Al-doped monoclinic ZrO2 (P21/c) with Al on 6.25% of cation sites and charge-compensating vacancies on 1.56% of O sites, σ = 0, single SQS configuration, Zr30Al2O63 | DFT (LDA) (remark: not checked against measurements) | total energy difference with respect to the polar Pca2_1 polymorph: -30.7 meV per formula unit
AlN, H_i–N_i center, charge 0, C1 symmetry, local vibrational mode: the 3rd highest of 4, mainly a stretch of N-N | DFT-r2SCAN | harmonic vibrational wavenumber: 1113 cm^-1 | harmonic wavenumber after ¹⁴N → ¹⁵N isotopic substitution at the defect N atom: 1091 cm^-1 | ω_harm (¹⁴N → ¹⁵N at an N 1.46 Å from the defect N): 1101 cm^-1
gas-phase dissociative ionization e⁻ + GaCl2(OMe) → GaCl(OMe)⁺ + Cl + 2 e⁻ | PBE0-D3(BJ)//ωB97X-D3(BJ) (remark: not checked against measurements) | thermodynamic threshold (T = 0 K): 11.95 eV
an O vacancy near the interface of amorphous ZrO2 on amorphous Al2O3, 1.9 Å into the amorphous Al2O3 from interface 1, total charge +1, reaction: H in the O vacancy → the vacancy + H on a nearby anion | r2SCAN + harmonic transition-state theory (remark: one path at one site in one model; the reactants have a lower arrangement; only H's modes are counted; no tunnelling; not checked against measurements) | k_f,H/k_f,D at 125 °C: 1.7 | k_f,H/k_f,D at 400 °C: 1.5
an O vacancy in amorphous InGaZnO4 of low density (5.53 g/cm³), 168-atom sample no. 1 | HSE06 (relaxed in HSE06) + transition-state theory with r2SCAN prefactors (remark: a learned potential made the glass; not checked against measurements) | log₁₀(D / cm² s⁻¹) at 100 °C for E_F = E_CBM, including trapping at q = 0: -21.3 | log₁₀(D / cm² s⁻¹) at 200 °C for E_F = E_CBM, including trapping at q = 0: -17.1 | log₁₀(D / cm² s⁻¹) at 300 °C for E_F = E_CBM, including trapping at q = 0: -14.4 | log₁₀(D / cm² s⁻¹) at 400 °C for E_F = E_CBM, including trapping at q = 0: -12.5
hydroxylated (0001) surface of α-Al2O3 at a bridging OH coverage of 15.3 nm⁻², band of the bend of OH bonded to Hf (mixed with the bend of OH bonded to two Al; one mode per cell) at the reacting site after the step O-HfCl3* + H2O → O-HfCl2(OH)* + HCl (earlier: HfCl4 binds at O-H and loses Cl as HCl), simulation cell of 1.4 nm² | r2SCAN+rVV10 (remark: such values missed their lab check in r2SCAN+rVV10; the product may have lower forms; less sure, as it couples to atoms that were held) | ω_harm: 495 cm^-1
gaseous BClBr, name: bromochloroboron | PBE0-D3(BJ)//ωB97X-D3(BJ) | adiabatic ionization potential: 7.32 eV
IrCl(CO)2(a) → IrCl(CO)(a) + CO(a) on the iridium (111) surface | rev-vdW-DF2 (remark: this method missed its lab check) | E_a from the adsorbed reactant: 0.41 eV